DFT results

HSE06 predicts that vanadium rhodium antimonide (VRhSb) in F-43m, No. 216 (at 5 GPa) has a net magnetic moment μ of 0.4 μB/atom. r²SCAN predicts that Cu2InAlS4 in I-42m (-1.5% uniaxial strain along [001]) has an energy relative to the unstrained structure of 0.770 meV per atom and a uniaxial stress (tension positive) of -0.824 GPa. LAK gives the Ti-W-Ni compound Ti₂WNi in P4/mmm, No. 123 (remark: doubtful: it includes the strain energy of another functional's geometry) a formation energy from the elements of -0.1 eV per atom. PBEsol predicts that the Mg-Y-Al-In compound Mg₃Y₆AlIn₂ in Immm, No. 71 has a DOS within ~0.4 eV of E_F of 0.654 states/eV per atom, a Voigt–Reuss–Hill shear modulus of 33.35 GPa, a Young's modulus E in the Hill approximation of 83.81 GPa, a highest zone-center phonon frequency of the computed cell of 243.4 cm^-1, a formation energy referenced to the Fm-3m phases of MgY₂Al and MgY₂In of -1.082 meV per atom and a Poisson's ratio (Voigt–Reuss–Hill average) of 0.256.